First-principles data

compound	symmetry	measured	theory	result
Ta2MoRh	Fm-3m	-	r2SCAN	cell volume per atom 16.2 Å3/atom
Y3RuIn2	Cmmm	-	r2SCAN	EFG V_zz (Ru) -1.05 ×10²¹ V/m²; EFG asymmetry parameter η at the Ru site 0.53; abs(C_Q) for Ru 11.7 MHz; position of the highest-frequency peak in the ruthenium NQR spectrum 3.35 MHz
CaF5Sb	P21/c, #14	-	r2SCAN	shear modulus μ 15.2 GPa; elastic modulus 39.1 GPa; Poisson's ratio (μ) 0.28; crystallographic density D_x 4.20 g/cm3; hydrostatic bulk modulus 10.3 GPa; universal anisotropy 26
As2Cs2Se9Sn	P21, #4	As2Cs2Se9Sn (monoclinic): band gap 1.45 eV	HSE06	theoretical band-gap energy 1.43 eV